Relaxed structures from a DFT study of interstitial H in amorphous Al-Sn-Zn oxide (Al:Sn:Zn = 1:2:4)

They can include metastable forms and reference structures, such as a clean host or a free molecule. Learned potentials proposed many of the starting structures, and made any amorphous part.

A periodic cell (Al10HO95Sn20Zn40, charge +1), relaxed in r2SCAN:
166
Lattice="12.6538 0 0 0 12.6538 0 0 0 12.6538" pbc="T T T"
Sn 9.245 4.615 0.018
O 9.339 6.739 0.098
Zn 0.086 12.259 0.113
Sn 3.618 6.095 0.241
Sn 3.523 12.131 0.266
Al 12.451 9.301 0.389
O 8.223 11.938 0.472
O 3.348 1.402 0.764
Zn 11.747 6.355 0.846
O 1.427 3.516 0.944
O 6.654 8.95 0.877
Zn 6.363 1.185 1.087
O 11.005 4.588 1.052
O 3.792 8.005 1.052
O 5.394 5.942 1.25
O 5.357 12.215 1.153
Sn 9.507 0.698 1.253
O 5.5 2.917 1.348
Sn 12.208 2.899 1.363
O 2.779 10.702 1.409
O 12.548 10.737 1.446
O 2.094 5.969 1.502
Sn 8.581 7.92 1.536
O 12.264 8.01 1.539
O 9.455 9.68 1.491
Zn 6.721 10.893 1.497
O 0.171 0.912 1.609
Al 6.244 4.457 1.762
O 8.078 4.482 1.76
O 10.513 2.18 2.21
Sn 5.356 7.895 2.281
O 7.921 1.304 2.438
Zn 3.772 2.273 2.462
Al 1.647 4.535 2.534
O 10.322 12.162 2.667
Zn 9.014 3.111 2.881
O 9.738 6.965 2.903
O 7.185 7.393 2.865
Zn 2.326 7.217 3.009
Sn 12.367 12.147 2.991
O 0.214 3.581 3.144
Zn 12.466 9.037 3.141
O 5.065 9.786 3.063
O 3.169 3.935 3.234
Sn 3.102 10.487 3.344
Zn 9.465 10.584 3.271
O 7.366 11.158 3.393
O 6.127 4.68 3.539
Zn 7.955 5.666 3.55
O 1.75 11.964 3.626
O 1.799 8.989 3.709
O 4.159 7.185 3.755
O 1.278 5.775 3.922
Zn 4.386 5.331 4.143
Sn 7.649 0.338 4.279
O 3.388 1.492 4.338
O 11.825 10.61 4.287
O 6.237 1.681 4.592
Zn 12.486 2.593 4.647
O 8.561 3.869 4.557
O 12.082 7.801 4.6
Al 5.935 10.451 4.582
O 12.46 0.565 4.731
Sn 10.075 7.405 4.824
H 8.177 9.235 4.829
O 9.183 9.355 4.779
Zn 6.605 3.51 5.011
Al 0.026 6.143 5.048
O 4.155 11.116 4.958
O 11 5.549 5.123
Zn 2.802 3.296 5.163
O 9.303 0.437 5.28
Sn 1.901 0.539 5.321
O 8.295 6.473 5.305
O 6.631 9.014 5.332
Zn 4.868 0.671 5.489
Zn 1.144 8.639 5.592
O 6.463 11.917 5.61
O 11.08 2.889 5.821
O 3.745 4.721 5.87
Al 6.99 7.431 6.016
O 1.307 2.372 6.064
Sn 9.71 4.335 6.119
Sn 12.086 11.307 6.207
Al 10.179 1.469 6.355
O 5.519 6.589 6.394
Zn 3.908 7.536 6.477
O 1.4 11.666 6.46
O 0.585 6.586 6.664
O 2.762 8.964 6.65
O 10.151 7.809 6.822
O 6.35 3.749 6.874
O 0.018 9.492 6.941
Zn 3.373 10.92 6.851
O 3.582 0.543 6.953
Zn 9.237 9.559 7.006
O 9.063 2.58 7.191
O 11.505 0.62 7.271
O 10.424 11.036 7.326
Sn 4.86 4.902 7.534
Zn 6.616 11.863 7.516
O 7.689 7.754 7.601
Zn 11.881 7.774 7.698
Zn 0.138 2.198 7.842
O 9.598 5.275 7.825
O 5.078 10.514 7.865
Zn 7.251 2.459 7.972
O 7.802 10.395 7.954
Zn 1.548 6.07 8.218
O 3.472 6.4 8.155
Zn 6.382 8.999 8.217
Al 9.163 6.957 8.324
Zn 1.552 9.317 8.267
O 3.806 3.385 8.472
O 6.763 0.742 8.679
Sn 3.264 1.489 8.806
O 11.854 3.55 8.845
O 1.351 1.039 8.859
Zn 9.828 3.452 9.022
Sn 10.736 12.243 8.967
O 2.556 10.707 9.079
O 0.572 7.954 9.211
O 10.351 8.021 9.319
O 5.686 5.473 9.363
O 7.825 3.496 9.526
O 10.155 1.369 9.58
O 12.284 11.166 9.607
O 4.339 0.093 9.831
O 1.388 5.018 9.821
O 8.307 6.462 9.848
Zn 4.44 6.95 9.816
Zn 8.009 10.466 9.802
Sn 4.425 10.638 9.779
Zn 1.335 12.024 9.926
O 5.377 8.734 9.982
Zn 11.798 9.263 10.029
Al 7.262 5.104 10.091
Al 6.065 0.338 10.237
Zn 3.067 4.177 10.192
O 9.549 11.397 10.319
O 6.336 11.257 10.526
Sn 12.269 4.374 10.638
O 3.057 2.276 10.759
O 10.241 4.282 10.92
Zn 1.159 7.215 10.978
Zn 9.371 7.632 10.986
Zn 7.65 2.628 11.246
O 3.132 7.135 11.236
Zn 10.669 1.698 11.343
O 8.312 9.301 11.398
O 6.156 1.476 11.584
Zn 6.329 9.253 11.649
O 12.395 6.09 11.673
O 4.019 10.541 11.737
O 12.357 2.605 11.841
O 4.059 4.52 11.811
O 7.397 4.599 11.827
O 1.732 12.508 11.823
O 1.082 9.009 11.917
O 11.119 9.471 11.888
Zn 1.777 2.057 12.228
Zn 4.535 2.664 12.166
Sn 9.599 10.719 12.25
O 9.118 2.288 12.524
O 10.794 12.545 12.464
Zn 2.836 9.197 12.564

A periodic cell (Al10HO95Sn20Zn40, charge +1), relaxed in HSE06:
166
Lattice="12.6538 0 0 0 12.6538 0 0 0 12.6538" pbc="T T T"
Sn 9.247 4.624 0.016
O 9.304 6.743 0.091
Zn 0.086 12.254 0.143
Sn 3.62 6.084 0.243
Sn 3.521 12.134 0.275
Al 12.45 9.297 0.406
O 8.245 11.93 0.478
O 3.355 1.396 0.759
Zn 11.779 6.342 0.837
O 6.652 8.954 0.874
O 1.415 3.502 0.96
O 10.998 4.586 1.044
O 3.811 7.994 1.028
Zn 6.362 1.19 1.086
O 5.358 12.219 1.133
O 5.388 5.931 1.243
Sn 9.515 0.691 1.26
O 5.5 2.918 1.351
Sn 12.201 2.901 1.367
O 2.803 10.712 1.426
O 2.105 5.957 1.501
Sn 8.582 7.912 1.537
O 12.247 8.007 1.546
O 9.44 9.668 1.482
O 12.557 10.726 1.475
Zn 6.722 10.898 1.489
O 0.158 0.913 1.629
O 8.075 4.477 1.746
Al 6.243 4.456 1.762
O 10.507 2.183 2.194
Sn 5.355 7.897 2.265
O 7.929 1.286 2.441
Zn 3.759 2.281 2.458
Al 1.637 4.534 2.537
O 10.331 12.158 2.67
O 7.174 7.383 2.829
Zn 9 3.108 2.87
O 9.716 6.97 2.915
Zn 2.335 7.203 3.016
Sn 12.368 12.149 3.006
O 0.191 3.599 3.139
Zn 12.478 9.041 3.147
O 5.052 9.772 3.07
O 3.15 3.933 3.244
Zn 9.443 10.585 3.254
Sn 3.097 10.482 3.356
O 7.359 11.165 3.393
O 6.134 4.67 3.536
Zn 7.948 5.673 3.552
O 1.748 11.95 3.64
O 4.171 7.17 3.724
O 1.81 8.983 3.716
O 1.262 5.782 3.919
Zn 4.393 5.322 4.134
Sn 7.64 0.334 4.279
O 3.372 1.483 4.334
O 11.841 10.628 4.308
O 6.242 1.674 4.59
Zn 12.49 2.596 4.644
O 8.574 3.88 4.558
O 12.061 7.806 4.598
Al 5.931 10.446 4.577
O 12.476 0.578 4.717
Sn 10.063 7.405 4.827
H 8.182 9.234 4.825
O 9.181 9.351 4.77
Zn 6.621 3.501 5.015
Al 0.013 6.157 5.041
O 4.153 11.11 4.952
O 10.994 5.557 5.13
Zn 2.806 3.295 5.172
Sn 1.891 0.542 5.32
O 9.282 0.452 5.279
O 8.283 6.495 5.299
O 6.63 9.02 5.332
Zn 4.853 0.659 5.464
Zn 1.148 8.63 5.603
O 6.453 11.917 5.599
O 11.078 2.884 5.815
O 3.774 4.712 5.87
Al 6.988 7.443 6.022
O 1.308 2.37 6.058
Sn 9.724 4.326 6.112
Sn 12.092 11.3 6.215
Al 10.18 1.465 6.348
O 5.526 6.602 6.428
Zn 3.902 7.527 6.519
O 1.388 11.681 6.459
O 0.589 6.595 6.653
O 2.765 8.966 6.662
O 10.152 7.812 6.815
O 3.569 0.555 6.944
O 6.343 3.742 6.877
O 0.024 9.497 6.942
Zn 3.377 10.924 6.854
Zn 9.231 9.562 7.016
O 9.077 2.583 7.186
O 11.502 0.606 7.253
O 10.438 11.034 7.33
Sn 4.869 4.895 7.537
Zn 6.611 11.86 7.509
O 7.702 7.777 7.596
Zn 11.882 7.779 7.696
Zn 0.128 2.189 7.849
O 9.595 5.277 7.8
O 5.076 10.521 7.879
Zn 7.265 2.463 7.972
O 7.805 10.408 7.975
Zn 1.541 6.063 8.219
O 3.473 6.376 8.164
Zn 6.394 9.015 8.232
Al 9.169 6.957 8.305
Zn 1.55 9.327 8.272
O 3.813 3.378 8.468
O 6.763 0.744 8.672
Sn 3.258 1.495 8.793
O 1.358 1.041 8.858
O 11.851 3.55 8.856
Zn 9.835 3.46 9.018
Sn 10.755 12.233 8.962
O 2.566 10.706 9.091
O 0.574 7.959 9.216
O 10.355 8.013 9.311
O 5.693 5.462 9.36
O 7.84 3.493 9.525
O 10.201 1.349 9.575
O 12.295 11.165 9.594
O 4.333 0.107 9.8
O 1.369 4.99 9.808
O 8.306 6.459 9.822
Zn 4.449 6.943 9.821
Zn 8.002 10.549 9.822
Sn 4.427 10.654 9.783
Zn 1.345 12.028 9.936
O 5.372 8.749 9.986
Zn 11.792 9.262 10.037
Al 7.274 5.098 10.077
Al 6.047 0.359 10.22
Zn 3.056 4.168 10.19
O 9.584 11.398 10.328
O 6.317 11.283 10.53
Sn 12.264 4.362 10.643
O 3.048 2.268 10.748
O 10.245 4.286 10.931
Zn 1.164 7.216 10.981
Zn 9.341 7.637 10.967
O 3.135 7.101 11.237
Zn 7.656 2.634 11.252
Zn 10.664 1.689 11.351
O 8.318 9.322 11.388
O 6.15 1.49 11.565
Zn 6.346 9.236 11.642
O 12.414 6.066 11.671
O 3.993 10.572 11.727
O 12.352 2.616 11.85
O 4.038 4.512 11.818
O 7.416 4.603 11.812
O 1.729 12.506 11.844
O 1.085 8.992 11.949
O 11.131 9.492 11.9
Zn 1.776 2.051 12.228
Zn 4.532 2.663 12.157
Sn 9.606 10.719 12.253
O 9.118 2.273 12.528
O 10.794 12.537 12.481
Zn 2.841 9.212 12.579

A periodic cell (Al10HO95Sn20Zn40, charge -1), relaxed in r2SCAN:
166
Lattice="12.6538 0 0 0 12.6538 0 0 0 12.6538" pbc="T T T"
Sn 9.334 4.608 0.003
O 9.824 6.646 0.058
Zn 0.057 12.211 0.114
Sn 3.583 6.092 0.258
H 7.419 7.068 0.321
Sn 3.493 12.143 0.255
Al 12.444 9.268 0.414
O 8.189 11.908 0.471
O 3.329 1.426 0.713
Zn 11.754 6.336 0.786
O 6.222 9.18 0.829
O 1.44 3.427 0.986
Zn 6.324 1.244 1.101
O 11.061 4.494 1.075
O 3.589 7.97 1.239
O 5.298 12.294 1.186
Sn 9.478 0.645 1.273
O 5.472 2.982 1.314
O 5.34 5.979 1.286
Sn 12.213 2.829 1.383
Sn 8.553 7.703 1.439
O 9.29 9.55 1.447
O 2.775 10.712 1.41
O 2.03 5.908 1.458
O 12.519 10.704 1.476
Zn 6.652 10.945 1.471
O 0.121 0.85 1.615
O 12.32 7.975 1.568
Al 6.252 4.499 1.743
O 8.088 4.502 1.731
O 10.5 2.108 2.254
Sn 5.324 7.975 2.263
O 7.889 1.296 2.432
Zn 3.686 2.299 2.41
Al 1.617 4.523 2.537
O 10.218 12.03 2.681
Zn 9.035 3.148 2.855
O 9.64 6.845 2.911
Zn 2.292 7.244 2.912
O 7.121 7.571 2.968
Sn 12.268 12.128 3.018
O 0.203 3.564 3.155
O 3.156 3.956 3.226
Zn 12.482 9.043 3.165
O 4.958 9.764 3.207
Zn 9.274 10.414 3.256
Sn 3.053 10.536 3.359
O 7.259 11.152 3.403
O 6.132 4.704 3.521
Zn 7.898 5.747 3.569
O 1.693 11.985 3.603
O 1.814 8.989 3.738
O 4.14 7.199 3.826
O 1.257 5.793 3.885
Zn 4.373 5.311 4.135
Sn 7.625 0.331 4.274
O 3.327 1.513 4.3
O 11.907 10.612 4.341
O 8.55 3.866 4.54
O 6.207 1.681 4.588
O 12.068 7.8 4.582
Al 5.883 10.481 4.643
O 12.431 0.626 4.692
Zn 12.444 2.628 4.672
Sn 10.048 7.463 4.81
O 9.254 9.319 4.806
Zn 6.602 3.514 5
Al 12.65 6.154 5.011
O 4.111 11.268 4.955
O 10.979 5.561 5.113
Zn 2.797 3.282 5.177
O 9.266 0.451 5.295
Sn 1.838 0.558 5.278
O 8.294 6.464 5.342
Zn 4.816 0.669 5.451
Zn 1.246 8.52 5.624
O 6.167 8.992 5.606
O 6.474 11.926 5.637
Zn 4.283 7.921 5.718
O 11.045 2.904 5.843
O 3.77 4.679 5.857
Al 7.012 7.441 6.044
O 1.282 2.381 6.077
Sn 9.673 4.37 6.111
Sn 12.116 11.21 6.265
Al 10.157 1.473 6.366
O 5.538 6.581 6.384
O 1.393 11.712 6.471
O 0.617 6.606 6.612
O 2.925 8.952 6.578
O 10.18 7.801 6.841
Zn 9.143 9.62 6.766
O 3.568 0.587 6.95
O 6.392 3.833 6.855
Zn 3.347 10.983 6.865
O 0.155 9.441 6.966
O 9.042 2.586 7.201
O 11.465 0.579 7.27
O 10.478 10.917 7.383
Sn 4.876 4.984 7.514
Zn 6.631 11.972 7.54
O 7.728 7.839 7.599
Zn 11.903 7.805 7.711
Zn 0.132 2.138 7.834
O 9.591 5.287 7.831
O 7.822 10.486 7.899
O 5.068 10.667 7.864
Zn 7.218 2.535 7.977
Zn 6.326 9.126 7.992
Zn 1.583 6.06 8.153
Zn 1.753 9.169 8.23
Al 9.222 7.016 8.304
O 3.469 6.223 8.36
O 3.953 3.351 8.46
O 6.732 0.83 8.705
Sn 3.28 1.514 8.8
O 11.851 3.485 8.825
O 1.37 1.027 8.868
Zn 9.845 3.428 9.002
Sn 10.705 12.187 8.983
O 2.576 10.68 9.056
O 0.677 7.914 9.2
O 10.478 7.994 9.345
O 5.783 5.518 9.353
O 7.865 3.514 9.539
O 10.14 1.317 9.593
O 1.389 4.934 9.726
O 12.283 11.17 9.651
O 8.394 6.503 9.845
Zn 4.507 6.979 9.82
Zn 7.992 10.377 9.757
Sn 4.449 10.667 9.783
O 4.323 0.125 9.877
O 5.392 8.776 9.904
Zn 1.354 11.997 9.904
Zn 3.152 4.262 10.079
Al 7.344 5.147 10.073
Zn 11.885 9.259 10.059
Al 6.061 0.37 10.255
O 9.514 11.337 10.329
O 6.352 11.29 10.502
Sn 12.327 4.304 10.608
O 3.043 2.345 10.728
O 10.306 4.202 10.91
Zn 1.212 7.193 10.967
Zn 9.507 7.59 11.015
Zn 7.662 2.661 11.261
O 3.203 7.239 11.299
Zn 10.66 1.667 11.353
O 8.294 9.228 11.361
O 6.157 1.517 11.596
Zn 6.323 9.159 11.613
O 12.556 5.978 11.688
O 3.946 10.568 11.712
O 12.381 2.54 11.832
O 4.068 4.575 11.768
O 7.481 4.646 11.814
O 1.696 12.506 11.818
O 1.064 8.999 11.915
O 11.109 9.448 11.914
Zn 4.507 2.705 12.128
Zn 1.756 2.049 12.164
Sn 9.539 10.647 12.262
O 9.124 2.262 12.541
O 10.758 12.494 12.483
Zn 2.853 9.171 12.558

A periodic cell (Al10HO95Sn20Zn40, charge -1), relaxed in HSE06:
166
Lattice="12.6538 0 0 0 12.6538 0 0 0 12.6538" pbc="T T T"
O 9.81 6.638 0.053
Zn 0.057 12.209 0.141
Sn 3.589 6.086 0.261
H 7.429 7.121 0.305
Sn 3.491 12.144 0.262
Al 12.446 9.267 0.429
O 8.21 11.898 0.478
O 3.334 1.42 0.705
Zn 11.746 6.336 0.771
O 6.181 9.191 0.823
O 1.433 3.406 1.011
Zn 6.317 1.257 1.1
O 11.051 4.486 1.063
O 3.59 7.959 1.244
O 5.298 12.303 1.164
Sn 9.483 0.639 1.279
O 5.468 2.992 1.309
O 5.341 5.98 1.276
Sn 12.206 2.833 1.39
Sn 8.566 7.697 1.444
O 9.284 9.542 1.442
O 2.797 10.723 1.425
O 2.05 5.889 1.46
O 12.528 10.698 1.5
Zn 6.646 10.951 1.461
O 0.107 0.854 1.632
O 12.304 7.975 1.572
Al 6.251 4.503 1.74
O 8.084 4.503 1.715
O 10.49 2.112 2.235
Sn 5.321 7.981 2.256
O 7.893 1.28 2.433
Zn 3.654 2.306 2.401
Al 1.604 4.525 2.543
O 10.23 12.031 2.682
Zn 9.022 3.15 2.846
O 9.627 6.848 2.921
Zn 2.305 7.236 2.91
O 7.114 7.568 2.936
Sn 12.269 12.131 3.029
O 0.172 3.594 3.152
O 3.134 3.952 3.242
Zn 12.489 9.046 3.174
O 4.946 9.755 3.214
Zn 9.264 10.415 3.251
Sn 3.048 10.53 3.367
O 7.252 11.159 3.403
O 6.135 4.699 3.516
Zn 7.885 5.756 3.574
O 1.689 11.968 3.618
O 1.821 8.985 3.744
O 4.154 7.193 3.819
O 1.245 5.808 3.881
Zn 4.371 5.302 4.126
Sn 7.612 0.328 4.272
O 3.306 1.501 4.298
O 11.912 10.632 4.36
O 8.558 3.879 4.543
O 6.208 1.674 4.587
O 12.045 7.804 4.579
Al 5.878 10.479 4.638
O 12.448 0.645 4.669
Zn 12.453 2.634 4.669
Sn 10.035 7.465 4.816
O 9.265 9.319 4.806
O 4.106 11.259 4.948
Zn 6.611 3.507 5.002
Al 12.637 6.166 5.003
O 10.972 5.568 5.12
Zn 2.803 3.276 5.193
O 9.242 0.465 5.289
Sn 1.826 0.557 5.277
O 8.279 6.488 5.336
Zn 4.799 0.657 5.429
Zn 1.258 8.505 5.633
O 6.168 8.993 5.599
O 6.462 11.925 5.627
Zn 4.299 7.934 5.705
O 11.042 2.897 5.832
O 3.804 4.664 5.857
O 1.283 2.375 6.074
Sn 9.687 4.358 6.104
Al 7.007 7.449 6.06
Sn 12.12 11.194 6.275
Al 10.157 1.466 6.356
O 5.536 6.602 6.431
O 1.376 11.722 6.469
O 0.622 6.607 6.599
O 2.932 8.951 6.581
O 10.184 7.796 6.838
Zn 9.14 9.617 6.773
O 3.555 0.589 6.942
O 6.388 3.832 6.857
Zn 3.354 10.987 6.869
O 0.162 9.438 6.965
O 9.056 2.586 7.195
O 11.46 0.562 7.251
O 10.491 10.914 7.388
Sn 4.883 4.978 7.52
Zn 6.624 11.962 7.534
O 7.743 7.854 7.598
Zn 11.908 7.802 7.707
Zn 0.124 2.126 7.843
O 9.588 5.284 7.807
O 7.823 10.49 7.914
O 5.069 10.664 7.879
Zn 7.232 2.54 7.975
Zn 6.337 9.128 8.02
Zn 1.577 6.059 8.161
Zn 1.754 9.179 8.233
Al 9.231 7.011 8.29
O 3.955 3.335 8.448
O 3.468 6.173 8.391
O 6.726 0.833 8.691
Sn 3.274 1.515 8.789
O 11.851 3.483 8.836
O 1.377 1.023 8.866
Zn 9.853 3.431 8.995
Sn 10.725 12.176 8.978
O 2.591 10.677 9.065
O 0.69 7.91 9.201
O 10.488 7.981 9.341
O 5.794 5.509 9.353
O 7.88 3.51 9.537
O 10.187 1.295 9.59
O 12.296 11.163 9.634
O 1.367 4.918 9.726
O 8.399 6.498 9.824
Zn 4.514 6.969 9.827
Zn 7.988 10.452 9.777
Sn 4.456 10.678 9.79
O 4.316 0.135 9.85
O 5.391 8.785 9.914
Zn 1.365 11.996 9.913
Zn 3.142 4.26 10.062
Al 7.358 5.141 10.059
Zn 11.881 9.257 10.066
Al 6.042 0.392 10.235
O 9.55 11.337 10.338
O 6.338 11.319 10.5
Sn 12.321 4.297 10.614
O 3.034 2.343 10.715
O 10.31 4.198 10.917
Zn 1.214 7.192 10.976
Zn 9.488 7.59 11.003
Zn 7.666 2.665 11.264
O 3.212 7.23 11.313
Zn 10.658 1.661 11.361
O 8.305 9.246 11.356
O 6.148 1.533 11.574
Zn 6.351 9.124 11.615
O 12.56 5.963 11.686
O 3.923 10.594 11.704
O 12.38 2.554 11.841
O 4.046 4.577 11.766
O 7.5 4.651 11.8
O 1.694 12.504 11.836
O 1.067 8.988 11.939
O 11.121 9.468 11.927
Zn 4.502 2.711 12.113
Zn 1.755 2.045 12.162
Sn 9.548 10.647 12.268
O 9.121 2.248 12.542
O 10.758 12.491 12.499
Zn 2.863 9.174 12.565
Sn 9.336 4.607 12.651

A periodic cell (Al10HO95Sn20Zn40, charge +1), relaxed in r2SCAN:
166
Lattice="12.6538 0 0 0 12.6538 0 0 0 12.6538" pbc="T T T"
Sn 9.211 4.556 0.048
Zn 0.032 12.274 0.104
Sn 3.568 6.085 0.241
O 9.365 6.69 0.152
Sn 3.475 12.153 0.244
Al 12.41 9.334 0.397
O 8.174 11.967 0.458
O 3.313 1.42 0.772
Zn 11.637 6.387 0.849
O 6.647 8.981 0.804
O 1.404 3.544 0.958
O 3.735 8.008 1.039
Zn 6.354 1.171 1.083
O 10.984 4.579 1.059
O 5.308 12.222 1.147
O 5.355 5.937 1.243
Sn 9.487 0.682 1.282
O 5.485 2.909 1.363
Sn 12.19 2.915 1.388
O 2.738 10.715 1.383
O 2.074 5.998 1.532
Sn 8.586 7.948 1.529
O 12.197 8.038 1.536
O 9.423 9.716 1.454
O 12.541 10.764 1.451
Zn 6.681 10.903 1.468
O 0.133 0.926 1.608
Al 6.206 4.458 1.788
O 8.041 4.463 1.778
O 10.49 2.177 2.227
Sn 5.364 7.924 2.154
O 7.904 1.286 2.474
Zn 3.757 2.292 2.466
Al 1.634 4.565 2.555
O 10.295 12.134 2.693
O 7.161 7.398 2.812
Zn 8.977 3.086 2.905
O 9.715 6.958 2.899
Zn 2.381 7.239 3.043
O 5.05 9.807 3.015
Sn 12.358 12.164 2.999
Zn 12.466 9.042 3.139
O 0.2 3.613 3.164
O 3.169 3.971 3.234
Sn 3.103 10.546 3.305
Zn 9.457 10.519 3.288
O 7.31 11.163 3.373
Zn 7.974 5.687 3.525
O 6.108 4.685 3.564
O 1.771 12.033 3.598
O 1.831 9.025 3.687
O 4.261 7.255 3.754
O 1.299 5.809 3.953
Zn 4.388 5.378 4.181
Sn 7.689 0.296 4.318
O 11.922 10.632 4.299
O 3.422 1.531 4.355
Al 5.923 10.522 4.517
O 8.551 3.885 4.564
O 12.112 7.833 4.629
O 12.463 0.585 4.744
O 6.292 1.631 4.696
Zn 12.499 2.611 4.666
Sn 10.058 7.481 4.816
H 5.403 8.343 4.808
O 9.258 9.34 4.752
O 4.186 11.192 4.915
Zn 6.607 3.498 5.016
O 10.983 5.604 5.102
Al 0.025 6.174 5.061
Zn 2.803 3.322 5.154
O 9.348 0.438 5.302
Sn 1.925 0.566 5.318
O 8.273 6.482 5.298
O 6.151 8.822 5.254
Zn 4.889 0.659 5.528
Zn 1.154 8.761 5.545
O 6.57 11.803 5.669
O 11.087 2.93 5.826
O 3.692 4.764 5.892
O 1.316 2.389 6.07
Sn 9.718 4.38 6.104
Al 6.958 7.34 6.056
Sn 12.096 11.364 6.211
Al 10.19 1.51 6.362
O 5.461 6.548 6.422
O 1.424 11.679 6.435
Zn 3.825 7.482 6.64
Zn 9.183 9.725 6.645
O 0.545 6.545 6.707
O 2.759 8.978 6.66
O 6.297 3.7 6.881
O 10.119 7.835 6.855
O 0.032 9.538 6.932
Zn 3.399 10.941 6.862
O 3.591 0.539 6.958
O 9.059 2.612 7.182
O 11.505 0.663 7.293
O 10.433 11.061 7.321
Sn 4.832 4.867 7.558
O 7.607 7.719 7.608
Zn 11.882 7.835 7.616
Zn 6.709 11.803 7.613
O 9.595 5.302 7.82
Zn 0.146 2.225 7.857
O 7.87 10.29 7.941
O 5.097 10.521 7.865
Zn 7.25 2.43 7.969
Zn 1.49 5.971 8.22
O 3.416 6.345 8.224
Al 9.134 6.992 8.276
Zn 6.393 9.012 8.331
Zn 1.534 9.329 8.271
O 3.749 3.39 8.481
O 6.814 0.716 8.714
O 1.36 1.056 8.846
Sn 3.277 1.479 8.821
O 11.847 3.575 8.854
Zn 9.81 3.463 9.009
Sn 10.696 12.285 8.971
O 2.546 10.733 9.051
O 0.468 8.005 9.212
O 5.676 5.469 9.368
O 10.168 8.221 9.359
O 7.806 3.495 9.514
Zn 8.829 9.735 9.476
O 10.118 1.403 9.603
O 12.26 11.233 9.614
O 4.367 0.107 9.821
O 8.325 6.446 9.823
Sn 4.415 10.647 9.778
O 1.352 5.04 9.888
Zn 4.427 6.939 9.858
Zn 1.328 12.052 9.921
O 5.328 8.717 9.982
Al 7.258 5.102 10.083
Zn 11.883 9.326 10.092
Zn 3.03 4.166 10.213
O 9.456 11.376 10.237
Al 6.11 0.272 10.266
O 6.285 11.197 10.553
Sn 12.221 4.38 10.666
O 3.047 2.268 10.774
O 10.199 4.259 10.932
Zn 1.103 7.198 10.965
Zn 9.412 7.479 11.046
Zn 7.623 2.622 11.227
O 3.071 7.123 11.24
Zn 10.631 1.728 11.367
O 8.389 9.215 11.379
Zn 6.455 9.444 11.532
O 6.158 1.451 11.597
O 12.271 6.14 11.644
O 3.891 10.575 11.702
O 4.038 4.513 11.82
O 7.383 4.603 11.819
O 1.676 12.552 11.82
O 12.332 2.621 11.858
O 1.021 9.004 11.902
O 11.108 9.565 11.883
Zn 1.749 2.073 12.239
Zn 4.526 2.65 12.169
Sn 9.524 10.754 12.187
O 10.739 12.563 12.449
Zn 2.789 9.197 12.531
O 9.074 2.298 12.554
